First-principles data

Crystal  Symmetry  System  Functional  Remark  Initial-state O 1s binding-energy shift from the perfect crystal (one atom 3.1 Å from the defect's centre) [eV]  Initial-state Si 2p binding-energy shift from the perfect crystal (one atom 3.9 Å from the defect's centre) [eV]  Initial-state Si 2p binding-energy shift from the perfect crystal (one atom 4.2 Å from the defect's centre) [eV]  Initial-state O 1s binding-energy shift from the perfect crystal (one atom 4.5 Å from the defect's centre) [eV]  Initial-state Si 2p binding-energy shift from the perfect crystal (one atom 4.6 Å from the defect's centre) [eV]  Initial-state O 1s binding-energy shift from the perfect crystal (one atom 4.7 Å from the defect's centre) [eV]
quartz (SiO<sub>2</sub>)  P3<sub>2</sub>21  complex formed by tin replacing silicon and an oxygen vacancy, net charge +2 e  r2SCAN  such values missed their lab check; an unsure alignment  1.42  1.58  1.32  2.76  1.44  3.82